wurtzite gallium(III) nitride (P63mc), C-for-N substitution, Δμ at the growth limit of lowest defect ΔHf by r2SCAN with HSE06 band edges → formation energy with the Fermi level at midgap 1.97 eV
lithium hexafluoroarsenate(V) (R-3), Ge-for-As substitution by r2SCAN with HSE06 band edges (remark: further charges may be stable) → emission bandwidth at room temperature for electron capture by a center of charge 0 0.89 eV
beta-gallia (C2/m), complex of a F-for-O substitution and a Zn-for-Ga substitution by HSE06 → E(+1/0) - E_VBM 0.54 eV, donor ionization energy (+1/0) 3.64 eV
Y6MnGe2S14 (P3) by r2SCAN → Ge–S nearest-neighbor distance 2.19 Å, Mn–S nearest-neighbor distance 2.53 Å, Y–S nearest-neighbor distance 2.71 Å
monoclinic copper germanium sulphide, Cu-on-Ge antisite by DD-RSH-CAM (remark: further charges may be stable) → E(−1/−2) - E_VBM 1.06 eV, E_CBM - E(−1/−2) 0.44 eV
Fe3Co4Si(101) surface (I4/mmm), a half layer of Co termination above Fe, Co, Fe, Co and Fe by r2SCAN → vacuum work function 4.19 eV
CuGeF6(10-1) surface (P-1), F termination above 2 F, from the bulk band edges by r2SCAN → electron affinity (EA) 6.93 eV
FePSe(010) surface (P21/c), PSe termination above Fe, from the bulk band edges by HSE06 → electron affinity (EA) 4.62 eV
Li2NbF6(10-10) surface (P-31m), LiF2 termination above NbF2, from the bulk band edges by HSE06 → electron affinity (EA) 2.70 eV
C15 HoPt2(111) surface, 3 Pt termination above Ho and, on the other side, Ho termination above Pt by r2SCAN → surface energy γ̄ (mean of top and bottom surfaces) 1.76 J m⁻², mean surface stress (fxx + fyy)/2 (tension positive) 1.3 N/m
Sc3In3ZrSe8 (R-3m), Zr vacancy by HSE06 (remark: further charges may be stable) → E(−3/−4) - E_VBM 0.06 eV, E_CBM - E(−3/−4) 0.24 eV
m-hafnium dioxide, complex of a Ca-for-Hf substitution and a F-for-O substitution by r2SCAN (remark: the host may rearrange around Ca_Hf–F_O(+1)) → metastable E(+1/0) - E_VBM 0.22 eV
caesium nitrate(11-20) surface (P31), O (out of 3 O) termination above O, CsN (out of Cs3N3O2), a half layer of O and 2 O, from the bulk band edges by r2SCAN → electron affinity (EA) 2.13 eV
rutile tantalum(IV) oxide (P42/mnm) by r2SCAN → Ta–O nearest-neighbor distance 2.00 Å
Hg2P3Cl (C2/c), (11-1) surface, ending in Hg over Cl, from the bulk band edges by HSE06 → ionisation energy 6.03 eV
BaCaMgAsP (Cmc21), O-for-As substitution by DD-RSH-CAM (remark: further charges may be stable) → E(+1/0) - E_VBM 1.45 eV, donor ionization energy (+1/0) 0.02 eV